Simulation summary

crystal & functional & remark & result \\
\hline
I41/amd HfSiO4(101) on Fdd2 Ag2O3(010) & r2SCAN+rVV10 & - & work of separation W_sep 1.75 J/m^2; closest atomic contact across the interface 2.08 Å; interface dipole Δ -0.20 eV \\
P42/mnm IrO2(110) on Fm-3m Pt(100) & r2SCAN+rVV10 & - & work of separation W_sep 2.40 J/m^2; closest atomic contact across the interface 1.99 Å; contact potential difference Φ(IrO₂) − Φ(Pt) 0.19 eV \\
Pmc2₁ AlGaN₂(100) [wurtzite (11-20)] with a Fd-3m MgAl₂O₄(111) overlayer & r2SCAN+rVV10 & - & work of separation W_sep 2.33 J/m^2; closest atomic contact across the interface 1.79 Å; interface dipole Δ -0.89 eV \\
P6₃/mmc BN(0001) with a Fm-3m Co(111) overlayer & r2SCAN+rVV10 & this method failed a lab check: work of separation & work of separation W_sep 1.07 J/m^2 \\
Re(0001) bonded to monoclinic tungsten trioxide-structured WO₃(010) & r2SCAN+rVV10 & this method failed a lab check: a work of adhesion's change between two substrates & work of separation W_sep 1.24 J/m^2; work of adhesion (limited to the metal's work of cohesion) 1.24 J/m^2; contact angle θ 128 ° \\
Mg(0001) on ZrC(001) (rock salt structure) & r2SCAN+rVV10 & - & work of separation W_sep 1.53 J/m^2; work of adhesion (limited to the metal's work of cohesion) 1.33 J/m^2; contact angle θ 0 °; interfacial distance 2.44 Å \\
P4/mmm NbRu(111) with a Pm-3m TbHg(100) overlayer & r2SCAN+rVV10 & - & work of separation W_sep 4.25 J/m^2; closest atomic contact across the interface 2.65 Å; contact potential difference Φ(TbHg) − Φ(NbRu) -1.05 eV \\
K(110) bonded to Ti-terminated 211 MAX-structured Ti₂GaC(0001) & r2SCAN+rVV10 & - & work of separation W_sep 1.06 J/m^2; work of adhesion (limited to the metal's work of cohesion) 0.26 J/m^2; contact angle θ 0 °; interfacial distance 3.34 Å \\
Pca2₁ HfO₂(110) with a Fd-3m NdMg₂(110) overlayer & r2SCAN+rVV10 & this method failed a lab check: work of separation & work of separation W_sep 2.01 J/m^2 \\
P4/mmm FePt(100) on F-43m BP(110) & r2SCAN+rVV10 & this method failed a lab check: work of separation & work of separation W_sep 3.29 J/m^2 \\
I4/mmm Mn₂Au(103) with a P6₃/mmc Hf₂S(10-12) overlayer & r2SCAN+rVV10 & - & work of separation W_sep 3.20 J/m^2; closest atomic contact across the interface 2.75 Å; contact potential difference Φ(Hf₂S) − Φ(Mn₂Au) -0.47 eV \\
CuZn(110) on Pt-ended PtCoO2(0001) (delafossite structure) & r2SCAN+rVV10 & this method failed its lab check & work of separation W_sep 5.01 J/m^2; work of adhesion (limited to the metal's work of cohesion) 3.23 J/m^2; contact angle θ 0 ° \\
RuAl(110) bonded to ζ-Fe2N-structured W₂C(101) & r2SCAN+rVV10 & - & work of separation W_sep 4.07 J/m^2; work of adhesion (limited to the metal's work of cohesion) 4.07 J/m^2; contact angle θ 60 °; interfacial distance 1.94 Å \\
Fm-3m KH(110) with a Pnma IrSi(010) overlayer & r2SCAN+rVV10 & this method failed a lab check: work of separation & work of separation W_sep 1.37 J/m^2 \\
P-4m2 AlInAs₂(100) [zincblende (110)] with a F-43m CdSe(110) overlayer, fit 3 & r2SCAN+rVV10 & - & ideal work of separation 0.61 J/m^2; minimum atom–atom separation across the interface 2.42 Å; interface dipole Δ -0.06 eV \\
Fd-3m Ag₂MoO₄(110) with a Pm-3m ZrRu(110) overlayer & r2SCAN+rVV10 & this method failed a lab check: work of separation & work of separation W_sep 3.25 J/m^2 \\
I4/mmm Sr₂ZnN₂(001) with a R-3m SrSn₂As₂(0001) overlayer & r2SCAN+rVV10 & this method failed a lab check: work of separation & work of separation W_sep 0.55 J/m^2 \\
Pm-3m LaSn₃(100) with a Fddd TiSi₂(111) overlayer & r2SCAN+rVV10 & - & work of separation W_sep 1.67 J/m^2; closest atomic contact across the interface 2.62 Å; contact potential difference Φ(TiSi₂) − Φ(LaSn₃) 1.23 eV \\
Pca21 CoAsS(120) on P63/mmc AgCoO2(10-10) & r2SCAN+rVV10 & - & work of separation W_sep 1.26 J/m^2; closest atomic contact across the interface 1.75 Å; interface dipole Δ -0.34 eV \\
Ag(111) bonded to Sr-terminated orthorhombic perovskite-structured SrHfO₃(010) & r2SCAN+rVV10 & this method failed a lab check: a work of adhesion's change between two substrates & work of separation W_sep 0.71 J/m^2; work of adhesion (limited to the metal's work of cohesion) 0.71 J/m^2; contact angle θ 115 ° \\
P6₃/mmc Zr₂InN(0001) with a Cmcm TaB(001) overlayer & r2SCAN+rVV10 & - & work of separation W_sep 4.19 J/m^2; closest atomic contact across the interface 2.45 Å; contact potential difference Φ(TaB) − Φ(Zr₂InN) -0.92 eV \\
Bi(0001) bonded to O-terminated delafossite-structured PdCoO₂(0001) & r2SCAN+rVV10 & this method failed its lab check & work of separation W_sep 1.60 J/m^2; work of adhesion (limited to the metal's work of cohesion) 0.62 J/m^2; contact angle θ 0 ° \\
Fd-3m MgAl₂O₄(111) with a P6₃/mmc MoSe₂(0001) overlayer & r2SCAN+rVV10 & - & work of separation W_sep 0.77 J/m^2; closest atomic contact across the interface 2.43 Å; interface dipole Δ 0.61 eV \\
C2/m In₂Si₂O₇(010) with a Cmcm Zr₃AlN(010) overlayer & r2SCAN+rVV10 & this method failed a lab check: work of separation & work of separation W_sep 3.40 J/m^2 \\